DFT results

a free-standing (011) film of 4 cation layers cut from polar orthorhombic (Pca21) Hf0.5Zr0.5O2, polar axis c, Hf and Zr in alternate planes, 1×2 cell, with 1 × (O²⁻ added on the positive face and O²⁻ taken off on the negative face) per 75 Å² cell, faces named by its polarization as cut / HSE06 on r2SCAN+rVV10 geometries (remark: not checked against measurements; the film left that phase as it relaxed, and what it became depends on the search) / slab energy in excess of the bulk crystal divided by the total area of both surfaces 1.345 J/m² / energy with respect to the bulk monoclinic (P21/c) phase 853.2 meV per cation / (E − E_bare)/N for N charge pairs placed on the film's surfaces -2.787 eV / ΔE_vac (P+ surface minus P− surface) 0.79 eV
a free-standing (011) film of 8 cation layers cut from non-polar orthorhombic (Pbcn) ZrO2, indexed on a 5.0 × 5.6 × 5.2 Å cell, bare / one-shot HSE06 on r2SCAN+rVV10 orbitals and geometries (remark: not checked against measurements; the Pbcn crystal isn't quite a minimum; the film left that phase as it relaxed, and what it became depends on the search) / slab energy in excess of the bulk crystal divided by the total area of both surfaces 1.527 J/m² / energy with respect to the bulk monoclinic (P21/c) phase 566.5 meV per cation
slab model of the tetragonal HfO₂ (001) surface (P42/nmc, free-standing, 4 cation layers), indexed on a 3.6 × 3.6 × 5.2 Å cell, with 2 H2O taken up on each face per 25 Å² cell / r2SCAN+rVV10 (remark: not checked against measurements; the film left that phase as it relaxed, and what it became depends on the search) / surface excess energy per unit area relative to the parent crystal and gaseous H₂O at 0 K, averaged over both sides -0.257 J/m² / E_rel w.r.t. monoclinic P21/c bulk and H₂O(g) at 0 K 26.0 meV per cation